Crystal; Space group; System; Method; Result
Sr2Ca2SbBiO; #107; +2% uniaxial strain along [001]; MACE-MPA-0 (machine-learned potential); "strain energy per atom 2.577 meV atom⁻¹; uniaxial tensile stress (negative in compression) 1.410 GPa"
InGa3PSb2As; Pmm2; -3% uniaxial strain along [001], other dimensions held; GGA-PBEsol; "strain energy per atom 6.983 meV atom⁻¹; uniaxial tensile stress (negative in compression) -2.702 GPa"
zinc blende ZnSe; -; +1.12% shear strain between [110] and [001]; r²SCAN; "strain energy per atom 0.363 meV atom⁻¹; shear component of the stress tensor 0.457 GPa"
Cd3ZnS3Te; #156; +3% biaxial strain in the (0001) plane, other dimensions held; r²SCAN; "strain energy per atom 16.34 meV atom⁻¹; direction-averaged in-plane stress σ_ip (positive for tension) 3.133 GPa"
Sr2AsCl; #166; +3% biaxial strain in the (0001) plane; SevenNet-l3i5 (machine-learned potential); "strain energy per atom 8.915 meV atom⁻¹; direction-averaged in-plane stress σ_ip (positive for tension) 1.472 GPa"
Hf2ZrSnSe8; #156; +2.4% shear strain between [11-20] and [0001]; r2SCAN+D3(BJ); "strain energy per atom 0.451 meV atom⁻¹; shear component of the stress tensor 0.234 GPa"
cubic Ca2Sn; -; -1% uniaxial strain along [001]; TM; "strain energy per atom 1.061 meV atom⁻¹; uniaxial tensile stress (negative in compression) -0.667 GPa"
GaAlN2; #123; -2% biaxial strain in the (100) plane; PET-MAD-S 1.6 (machine-learned potential); "strain energy per atom 14.53 meV atom⁻¹; direction-averaged in-plane stress σ_ip (positive for tension) -13.54 GPa"
Bi2O2Te; #139; -0.8% biaxial strain in the (001) plane; r²SCAN; "strain energy per atom 1.510 meV atom⁻¹; direction-averaged in-plane stress σ_ip (positive for tension) -1.489 GPa"
Ga2PbBr6; R3; -4.5% biaxial strain in the (0001) plane, other dimensions held; SevenNet-0+D3(BJ) (machine-learned potential); "strain energy per atom 16.89 meV atom⁻¹; direction-averaged in-plane stress σ_ip (positive for tension) -2.160 GPa"
MgCdSe2; P-4m2; -1.5% biaxial strain in the (100) plane; PET-OMat-S (machine-learned potential); "strain energy per atom 2.880 meV atom⁻¹; direction-averaged in-plane stress σ_ip (positive for tension) -1.080 GPa"
Zn4SSe3; P3m1; -0.5% biaxial strain in the (0001) plane; r²SCAN; "strain energy per atom 0.478 meV atom⁻¹; direction-averaged in-plane stress σ_ip (positive for tension) -0.705 GPa"